Computed values

Compound & Space group & System & Method & Remark & Result \\
\hline
K$_2$PdF$_3$Br & Amm2 & (010) slab, thickness t = 19.8 Å & DFT (r2SCAN) & - & ionization potential 5.08 eV \\
Y$_2$Ni$_2$Te & P$\bar{6}$m2 & - & DFT (r2SCAN) & - & average volume per atom 22.2 A^3/atom \\
La$_2$YNi$_2$B$_2$N$_3$ & I4/mmm & (100) slab, thickness t = 3.6 Å & HISS & doubtful: it includes the strain energy of another functional's geometry & E$_{surf}$ 1.45 J/m^2 \\
Sb$_{13}$SeTe$_{21}$ & R3 & - & rVV10 & - & a 11.65 Å; length of lattice vector c 30.30 Å \\
Sc$_4$CoPd$_2$Zn & R$\bar{3}$m & neutral Sc vacancy ($\mathrm{V_{Sc}}$) (next to 3 Co, 4 Pd, 6 Sc and 1 Zn), periodic cell with 32 atoms & hybrid DFT (HSE06) & - & D(E) averaged from about 0.4 eV below to about 0.4 eV above E$_F$ 0.443 states/eV per atom \\
ordered Hf$_{0.75}$Zr$_{0.25}$O$_2$ & C2/m & vanadium incorporated on the Hf sublattice (site 1 of 2), 1/12 substitution & r2SCAN+D3(BJ) & - & total magnetization of the cell 1 μB; maximum site-projected spin moment 0.880 μB \\
RhSn2 & I4/mcm & - & DFT (PBEsol) & - & D(E) averaged from about 0.4 eV below to about 0.4 eV above E$_F$ 0.395 states/eV per atom \\
Y$_2$Cu$_3$InGa$_4$ & C222 & Al incorporated on the Ga sublattice ($\mathrm{Al_{Ga}}$) (site 1 of 3), 1/12 substitution & DFT (r2SCAN) & - & energy of substitution -0.05 eV \\
Fr3YLu2S6 & C2/m & - & r2SCAN+SOC & - & hole effective mass (harmonic mean over directions) 0.618 m0; alloy formation enthalpy from the R$\bar{3}$m parent compounds FrLuS$_2$ and FrYS$_2$ 0.852 meV atom⁻¹ \\
Zr$_9$Si$_{15}$Ge$_2$C$_{22}$ & Cm & two widely spaced dopants & SevenNet-0 (machine-learned potential) & doubtful: the cells may differ in a second way, such as a distortion that only some of them made, so their differences needn't come from the stated change & pair interaction energy (negative = attractive) -0.449 eV \\
In$_2$AlP$_3$ & Cmc2$_1$ & (110) slab, thickness t = 11.9 Å & hybrid DFT (HSE06) & - & E$_{surf}$ 0.66 J/m^2 \\
Ti12Hf3In & Imm2 & - & SCAN+rVV10 & doubtful: it includes the strain energy of another functional's geometry & formation energy from the elements -0.03 eV per atom \\
In$_8$Te$_3$Se$_2$S$_3$ & Cm & neutral Se vacancy ($\mathrm{V_{Se}}$) (site 1 of 2), periodic cell with 48 atoms & DFT (r2SCAN) & - & D(E) averaged from about 0.4 eV below to about 0.4 eV above E$_F$ 0.291 states/eV per atom \\
Sc$_2$In$_2$S & R$\bar{3}$m & (11$\bar{2}$0) slab, thickness t = 8.7 Å & hybrid DFT (HSE06) & doubtful: it includes the strain energy of another functional's geometry & E$_{surf}$ 0.92 J/m^2 \\
LaY$_2$In$_3$ & P4/mmm & Al incorporated on the In sublattice ($\mathrm{Al_{In}}$) (14-fold site), 1/12 substitution & DFT (r2SCAN) & - & energy of substitution 0.43 eV \\
YGeBi & Cmcm & - & vdW-DF-cx & doubtful: it includes the strain energy of another functional's geometry & formation energy from the elements -0.65 eV per atom \\
Cu$_3$In & I4/mmm & (100) slab, thickness t = 9.5 Å & r2SCAN+SOC & - & D(E) averaged from about 0.2 eV below to about 0.2 eV above E$_F$ 0.330 states/eV per atom \\
Rb$_2$NaIrCl$_6$ & I4/m & neutral Cl self-interstitial ($\mathrm{Cl_{i}}$), periodic cell with 30 atoms & DFT (r2SCAN) & - & total magnetization of the cell 1 μB; maximum site-projected spin moment 0.203 μB \\
lithium chloride (LiCl) & P4$_2$/mnm & (110) slab, thickness t = 11.6 Å & r2SCAN+D4 & - & ionization potential 6.17 eV \\
Ti3PtC2 & P63/mmc & N substituting for C, 1 in 16 & TM & doubtful: it includes the strain energy of another functional's geometry & energy of substitution -1.97 eV \\
MgHfNi & P$\bar{6}$2m & - & SevenNet-0 (machine-learned potential) & - & average volume per atom 17.0 A^3/atom \\
BaSc$_4$Ga$_5$ & P4/mmm & - & DFT (r2SCAN) & - & average volume per atom 21.0 A^3/atom \\
Sc3CuO & Cmcm & neutral O vacancy, 30-atom cell & DFT (r2SCAN) & - & mean radial displacement of the defect's first coordination shell (positive outward) 0.050 Å; greatest distance moved by any host atom 0.069 Å \\
HgZn3S3Te & P3m1 & (11-20) surface, 6.0 Å film & DFT (r2SCAN) & - & calculated VBM–CBM gap 2.06 eV \\
V$_5$MnRu$_6$ & Cmmm & - & DFT (PBEsol) & not the ground state & K$_0$ 266 GPa \\
HfW$_3$C$_4$ & C2/m & (010) slab, thickness t = 6.2 Å & hybrid DFT (HSE06) & - & D(E) averaged from about 0.2 eV below to about 0.2 eV above E$_F$ 0.359 states/eV per atom \\
rhombohedral Ba6AgN (barium silver nitride) & R-3, rhombohedral & neutral H in an interstitial position, 32-atom cell, from the pure elements & GAM & doubtful: it includes the strain energy of another functional's geometry & formation energy E$_f$ -0.33 eV \\
ordered Sr$_{0.5}$Ca$_{0.5}$F & R$\bar{3}$m & - & SevenNet-l3i5 (machine-learned potential) & - & formation energy from the elements -2.87 eV per atom \\
SrMg$_2$Zn$_2$ & I4/mmm & neutral N interstitial ($\mathrm{N_{i}}$), periodic cell with 25 atoms & DFT (r2SCAN) & - & D(E) averaged from about 0.4 eV below to about 0.4 eV above E$_F$ 0.534 states/eV per atom \\
TaNbW2C3 & R3m & N substituting for C (site 3 of 3), 1 in 12 & PET-OMAD-S (machine-learned potential) & - & energy of substitution -1.11 eV \\
Na$_3$HgF$_6$ & R3 & neutral Na vacancy ($\mathrm{V_{Na}}$) (site 1 of 3), periodic cell with 30 atoms & DFT (r2SCAN) & - & mean radial displacement of the defect's first coordination shell (positive outward) 0.168 Å; greatest distance moved by any host atom 0.271 Å \\
Cd$_4$HgSeTe$_4$ & Cm & (010) slab, thickness t = 9.1 Å & HISS & - & ionization potential 6.03 eV \\